When monoclinic (P21/c) Hf0.5Zr0.5O2 with Ge on 6.25% of the cation sites (clamped to the polar phase's (001) plane at +3% biaxial strain, in its own lowest orientation, one quasi-random Hf15Zr15Ge2O64 cell) is calculated with DFT-r2SCAN (remark: not checked against measurements), the min(apc, bpc, cpc) is 5.079 Å, the pseudocubic lattice parameter bpc, with apc ≤ bpc ≤ cpc is 5.179 Å and the longest pseudocubic lattice parameter is 5.461 Å. When gaseous P(iPr)Cl2 (name: dichloro(isopropyl)phosphine) is calculated with B2GP-PLYP-D3(BJ)//ωB97X-D3(BJ), the VIE is 9.32 eV. We ran HSE06-D3(BJ)//r2SCAN+rVV10 on the reaction OH* + imidazole → N2C3H3* + H2O on a-SiO2 (4.1 OH/nm²) (1.45 nm² cell) (remark: r2SCAN+rVV10 missed its lab check on barriers; one patch of a glass that a learned potential made; the adsorbed and transition states count from slightly different forms of the surface; the reference surface relaxed to a lower form; the slab has a lower form) and found that its activation barrier from the adsorbed state is 2.21 eV. We ran LAK ΔSCF on r2SCAN geometries on an In atom (with a share of the trapped electrons; neighbours O at 2.09, 2.20 and 2.33 Å; nearest metal In at 3.11 Å; 2.05 Å from the defect) at an O vacancy holding one H (charge -1; as H on metal; the missing O was bonded to 3 In; nearest metals In at 2.0 Å, In at 2.0 Å, In at 2.2 Å, In at 3.3 Å and In at 3.8 Å) in amorphous In-Zn-O with In:Zn = 2:1 (remark: not checked against measurements; a learned potential made the glass; the structure isn't a minimum in HSE06; it may ionize in a larger cell; metals trap two of the electrons, and in HSE06 such forms are almost never as stable as charge +1; includes a lasting rearrangement of the glass; without the cell's charged background, about 0.2 eV higher per unit of positive charge) and found that its In 3d XPS binding energy shift vs. the mean over In atoms in the defect-free film is -0.40 eV.